First-principles data

Si2GeSn (space group P3m1), B substituting for Si (next to 1 Si and 3 Sn), 1 in 18; DFT-LDA; calculated energy of the lowest unoccupied state relative to the highest occupied state: 0.000 eV
VSeO4 (space group P21/c); optB88-vdW; calculated energy of the lowest unoccupied state relative to the highest occupied state: 0.597 eV
rhombohedral SnPbSTe (space group R3m), Ga-on-Pb substitution, x_Ga = 25%; AM05; calculated energy of the lowest unoccupied state relative to the highest occupied state: 0.000 eV
monoclinic GaInPAs (space group Cm); GGA-PBE; calculated energy of the lowest unoccupied state relative to the highest occupied state: 0.092 eV